Simulation summary

We ran r²SCAN+SOC on cubic BiPtSb (P2₁3) and found that its calculated bandgap is 0.00 eV. When the (010) surface plane of orthorhombic Pt₂Ru₅ (Immm) (9.5 Å film) is calculated with HSE, the calculated bandgap is 0.00 eV. We ran HSE on the (100) surface plane of tetragonal La₂Mg₅Ca (I4/mmm) (9.9 Å film) and found that its calculated bandgap is 0.00 eV. We ran PBEsol+DMFT on the (110) surface plane of tetragonal MoW₂Ta (P4mm) (4.5 Å film) and found that its calculated bandgap is 0.00 eV. We ran GGA-PBEsol on the (10-10) surface of Sc6ZnBi2 (P-62m) (20.2 Å film) and found that its calculated bandgap is 0.00 eV. We ran mBEEF on tetragonal Cu₈Pt (I4/mmm) and found that its calculated bandgap is 0.00 eV. We ran HSE on tetragonal In₄Zr₅Hf (P4/mmm) and found that its calculated bandgap is 0.00 eV. When the (100) surface of Cu7GaSi2 (I4/mmm) (4.0 Å film) is calculated with DFT-LDA, the calculated bandgap is 0.00 eV. When orthorhombic WMoCl₆Br₂ (Imm2) is calculated with optB86b-vdW (remark: doubtful: the gap is so narrow that the bands may be crossed or inverted), the calculated bandgap is 0.04 eV. We ran rVV10 on a 2D sheet of trigonal cobalt(III) chloride (CoCl₃) (P3̄1m) (3 layers) and found that its calculated bandgap is 1.00 eV. When rhombohedral ScLuB₂O₆ (R3̄) is calculated with TPSSh, the calculated bandgap is 5.85 eV. When orthorhombic SiCN₂ (Pmn2₁) is calculated with HSE, the calculated bandgap is 2.70 eV. We ran r²SCAN on the (100) surface plane of tetragonal SnZn₂GeAs₄ (I4̄) (5.7 Å film) and found that its calculated bandgap is 0.24 eV. When a 2D sheet of monoclinic CdPbI₄ (C2/m) (1 layer) is calculated with rVV10, the calculated bandgap is 2.12 eV. We ran GW (G₀W₀@r²SCAN) on Hf2S3Se (Pm) and found that its calculated bandgap is 1.72 eV. We ran GGA-PBEsol on orthorhombic Hg₃CdS₂TeSe (Imm2) and found that its calculated bandgap is 0.00 eV. We ran r²SCAN on trigonal ScYRb₂S₄ (P3̄m1) and found that its calculated bandgap is 2.40 eV. We ran HSE on the (100) surface plane of tetragonal CdMgS₂ (P4̄m2) (18.3 Å film) and found that its calculated bandgap is 3.07 eV. We ran HSE on the (100) surface plane of tetragonal RuMg₃ (I4/mmm) (10.2 Å film) and found that its calculated bandgap is 0.00 eV. When the (110) surface plane of cubic NiHfGe (F4̄3m) (10.2 Å film) is calculated with vdW-DF3-opt2, the calculated bandgap is 0.00 eV. We ran HSE on the (0001) surface plane of trigonal AgPt₈ (P3̄1m) (13.6 Å film) and found that its calculated bandgap is 0.00 eV. We ran HSEsol+SOC on the (010) surface plane of monoclinic AlGa₄P₃Sb₂ (Cm) (8.1 Å film) and found that its calculated bandgap is 1.50 eV. When the (001) surface plane of monoclinic SnCo₂Ge (P2₁/c) (5.4 Å film) is calculated with HSE, the calculated bandgap is 0.00 eV. We ran rev-vdW-DF2 on orthorhombic Ti₂F₃I₃ (Amm2) and found that its calculated bandgap is 0.23 eV.